## zinc substituted for silicon at the (131) twin boundary in C54-structured TiSi2, one impurity atom per 0.73 nm², a being the shortest cell edge and c the longest
PBEsol results
remark: not checked against measurements
segregation energy from a substitutional site in bulk TiSi2 (negative if bound) (most stable site): -0.51 eV